First-principles data

Task: estimate the optB88-vdW result for tetragonal HfZrGe2S8 (P422).
Answer: density of states within about 0.4 eV of the Fermi energy 0.084 states/eV per atom

Q: What does PBE+rVV10L give for rock-salt silver monofluoride (remark: doubtful)?
A: The density of states within about 0.4 eV of the Fermi energy is 0.171 states/eV per atom.

Task: estimate the WC result for monoclinic Pt2GeSi (P2_1/m).
Answer: density of states within about 0.4 eV of the Fermi energy 0.282 states/eV per atom

Q: What does GGA-PBEsol give for hexagonal RbAg4In6 (P-6m2)?
A: The density of states within about 0.4 eV of the Fermi energy is 0.323 states/eV per atom.

Q: What does GGA-PBE give for a neutral Sn vacancy defect in hexagonal Cu3Sn (P6_3/mmc) (24-site supercell)?
A: The density of states within about 0.4 eV of the Fermi energy is 0.281 states/eV per atom.

Q: What does r²SCAN give for V substituting for Ta in TaNbC2 (R-3m) (1 in 7)?
A: The density of states within about 0.4 eV of the Fermi energy is 0.320 states/eV per atom.

Q: What does GGA-PBEsol give for triclinic Ta2NbWO8 (P-1)?
A: The density of states within about 0.4 eV of the Fermi energy is 0.425 states/eV per atom.

Q: What does LDA give for a neutral Mo vacancy defect (site 2 of 2) in orthorhombic Mo2VReS8 (Pmm2) (24-site supercell) (remark: doubtful)?
A: The density of states within about 0.4 eV of the Fermi energy is 0.441 states/eV per atom.